Computed values

crystal, space group, method, largest local spin magnetic moment μ_spin [μB]
ZnCoSe2, P-4m2, rVV10, 1.930